DFT results

Q: What does PET-OMat-S (machine-learned potential) give for tetragonal Mg<sub>4</sub>P<sub>2</sub>Se [No. 123]?
A: The lowest q = 0 optical phonon frequency ν<sub>opt</sub> (minus sign if imaginary) is 52.97 cm⁻¹.

Q: What does rVV10 give for orthorhombic Pb<sub>3</sub>SeO<sub>6</sub> [No. 63] (at 6 GPa)?
A: The calculated energy band gap is 1.20 eV.

Task: estimate the GGA-PBEsol result for alpha-cristobalite silica (-1.5% biaxial strain in the (001) plane).
Answer: calculated energy band gap 5.60 eV
As measured, unstrained SiO2 (quartz, P3121) has a band gap of 9.0 eV (approximate).

Task: estimate the GGA-PBEsol result for monoclinic Ta<sub>3</sub>Nb<sub>4</sub>VN<sub>8</sub> [No. 8].
Answer: formation energy per atom -1.32 eV/atom

Q: What does GGA-PBEsol give for cubic AgAu<sub>2</sub>Sn [No. 216]?
A: The electronic DOS in a window of about ±0.2 eV centered on the Fermi energy is 0.272 states/eV per atom and the mean Fermi speed is 9.416 10⁵ m/s.

Q: What does PET-OMat-S (machine-learned potential) give for hexagonal Tl<sub>5</sub>AgSe<sub>3</sub> [No. 189]?
A: The lowest q = 0 optical phonon frequency ν<sub>opt</sub> (minus sign if imaginary) is -45.86 cm⁻¹.

Task: estimate the GGA-PBEsol result for VO2 [P42/mnm] (on the lattice of NbO2).
Answer: ⟨d<sub>NN</sub>⟩ 1.932 Å and average distance from the V site to its 6 nearest neighbors 2.019 Å

Q: What does GGA-PBE give for AlSb [Pmmn] (+1.6% biaxial strain in the (100) plane, other dimensions held)?
A: The electronic DOS in a window of about ±0.2 eV centered on the Fermi energy is 0.518 states/eV per atom, the mean Fermi speed is 7.206 10⁵ m/s, the strain-induced change in total energy is 4.682 meV per atom and the average of the two in-plane principal stresses (tension taken as positive) is 1.846 GPa.

Task: estimate the GGA-PBE result for an ultrathin sheet of WSSe (remark: doubtful).
Answer: conduction band minimum below the vacuum level 4.11 eV

Task: estimate the GGA-PBEsol result for BaCaTi2O6 [Fm-3m].
Answer: volume 12.0 Å³ per atom

Task: estimate the GGA-PBEsol result for PbSnSSe [Pmm2] (+3% shear strain between [010] and [100]).
Answer: strain-induced change in total energy 1.210 meV per atom and shear stress 0.490 GPa

Q: What does PBE+U give for Li2Mn2B2O7 [P21/m]?
A: The unit-cell parameter a is 4.701 Å, the unit-cell edge length b is 12.19 Å, the lattice constant c is 5.053 Å and the conventional-cell β is 111.5 °.

Q: What does GW (G0W0 from PBE) give for monoclinic Ga<sub>6</sub>PAs<sub>5</sub> [No. 8] (-2.25% biaxial strain in the (001) plane)?
A: The calculated minimum vertical band gap is 1.283 eV.

Task: estimate the GGA-PBE result for a sheet of SnGeS2 (on the lattice of SnGeSe2) (remark: doubtful).
Answer: ionization energy 5.35 eV

Q: What does GGA-PBEsol give for orthorhombic Co<sub>4</sub>HfZrSi<sub>4</sub> [No. 65] (+3% biaxial strain in the (001) plane)?
A: The volume is 13.6 Å³ per atom.

Task: estimate the GGA-PBEsol result for rhombohedral HgZnTe<sub>2</sub> [No. 160].
Answer: energy relative to the Pm phase -181.2 meV per atom